Calculated properties

| Formula | Symmetry | Case | Theory | Remark | Result |
|---|---|---|---|---|---|
| Sc2Al2GaN5 | R-3m | - | GGA-PBEsol | - | static ε_r 33.6 |
| Mg2BeCd3Te6 | P3m1 | - | DD-r2SCANH | - | calculated electronic band gap 2.31 eV |
| Mo2VSe6 | C2/m | - | HSE06 | - | calculated electronic band gap 0.00 eV |
| MnSn2TaO8 | Imm2 | - | AM05 | doubtful: it includes the strain energy of another functional's geometry | enthalpy of formation -1.91 eV/atom |
| V2Ir3Cd | P4/mmm | - | r²SCAN | - | DOS within ~0.2 eV of E_F 0.921 states/eV per atom |
| FePt6Hg | P4/mmm | - | GGA-PBEsol | - | average volume per atom 15.2 A^3/atom |
| VNiSi3 | Cmmm | - | r2SCAN+rVV10 | - | average volume per atom 14.1 A^3/atom |
| Sc3ZrPd2 | P4/mmm | - | SOGGA11 | - | average volume per atom 20.6 A^3/atom |
| Fe3Mn2Pt4Ni3 | P2/m | - | HSE06 | not the ground state; doubtful: it includes the strain energy of another functional's geometry | enthalpy of formation -0.41 eV/atom |
| In4GaP3As2 | Cm | - | HSE06 | - | calculated electronic band gap 1.15 eV |
| Pt3Al5 | Cmmm | constrained to the Pt3Cu5 lattice | r²SCAN | - | average nearest-neighbour interatomic distance 2.575 Å; ⟨d⟩ from the Al site to its 12 NNs 2.643 Å |
| SnTiSe4 | C2/m | - | LDA | - | DOS within ~0.2 eV of E_F 0.367 states/eV per atom |
| CaLaPt2Ni6B2 | P6/mmm | ε_biax = -1% in the (0001) plane | r²SCAN | - | a 5.105 Å; cell parameter along the c axis 7.078 Å; D_calc 9.804 g/cc; average nearest-neighbour interatomic distance 2.260 Å; shortest La–neighbor distance in the first coordination shell 2.947 Å; distance from La to its farthest first-shell neighbor 2.947 Å |
| CrMo2O8 | P-3m1 | - | LDA | - | DOS within ~0.4 eV of E_F 0.295 states/eV per atom; spin polarization near the Fermi level 98.25 %; maximum spin magnetic moment on a single atom 1.486 Bohr magnetons |
| Sr2LuInTe4 | P2/m | - | PET-OMat-S (machine-learned potential) | - | compression modulus 32 GPa |
| LTO La2NiO4 | - | under an applied pressure of 2.5 GPa | PBEsol+DMFT | - | max. long-lived d moment (PM state) 1.789 Bohr magnetons; instantaneous d-shell moment (maximum over sites) 1.855 Bohr magnetons |
| Sc4TeSe5 | C2 | +3.6% uniaxial strain along [100] | r²SCAN | doubtful | electron effective mass 1.27 m0 |
| Mg3Pd4Al | I4/mmm | - | r²SCAN | - | enthalpy of formation -0.78 eV/atom |
| Sc2AuTl | P4/mmm | - | optB88-vdW | - | compression modulus 83 GPa |
| InGaAlN3 | I4mm | - | HSE06 | - | calculated electronic band gap 1.19 eV |
| PtS2F2 | C2/m | - | rev-vdW-DF2 | - | DOS within ~0.2 eV of E_F 0.489 states/eV per atom |
| Au2AgIn | I4/mmm | - | MS1 | - | DOS within ~0.2 eV of E_F 0.303 states/eV per atom; average Fermi velocity 12.18 10⁵ m/s |
| IrPt2NiAl4 | Cmmm | - | TPSS | - | DOS within ~0.2 eV of E_F 0.341 states/eV per atom |
| Ir2Ta | Pnma | - | r²SCAN | - | calculated electronic band gap 0.00 eV |
| GeH3Cl | Cmc2_1 | ε_biax = +1% in the (001) plane | r2SCAN+D3(BJ) | - | electron effective mass 0.57 m0 |
| PtTe2O6F2 | P-3 | - | rev-vdW-DF2 | - | average volume per atom 14.4 A^3/atom |
| ReW3S4Se4 | Imm2 | - | r2SCAN+D3(BJ) | - | D_calc 8.495 g/cc; average nearest-neighbour interatomic distance 2.433 Å; a 3.214 Å; cell length b 25.57 Å; cell parameter along the c axis 5.623 Å; ⟨d⟩ from the Re site to its 6 NNs 2.470 Å |
| Sb6TeO12 | R-3 | - | LDA | doubtful | electron effective mass 2.15 m0 |
| SrPdTl | P-62m | - | LDA | doubtful | DOS within ~0.2 eV of E_F 0.425 states/eV per atom |
| CoNi3Si4 | R3 | - | r²SCAN | - | average volume per atom 10.9 A^3/atom |
| Sr2YBiO2Te3 | Cm | -1.2% biaxial strain in the (001) plane | r²SCAN | - | electron effective mass 0.67 m0 |
| Pt3Ni3GeSi5 | P4mm | - | r²SCAN | - | enthalpy of formation -0.41 eV/atom |